First-principles data

[DFT (PBEsol)] In3Sb3Se4S2Te3, 2D slab: average nearest-neighbor distance ⟨dNN⟩ = 2.762 Å, geometric thickness (center to center of the outermost atoms) = 6.630 Å, cell parameter a = 6.981 Å, b lattice parameter = 11.98 Å, mean Se–neighbor distance (3 nearest neighbors) = 2.789 Å, mean S–neighbor distance (3 nearest neighbors) = 2.682 Å
[DFT (PBE)] Mn3ZnCo2Ga2N2 in Fmmm (remark: doubtful: the cell and its end members may not have kept one structure): mixing enthalpy with respect to P4/mmm Mn2CoGaN and P4/mmm Zn2CoGaN = 35.93 meV atom⁻¹